DFT results

Ba4 Cd4 Ge3 Si1 (I4mm) by r2SCAN+SOC → volume 28.9 Å³/atom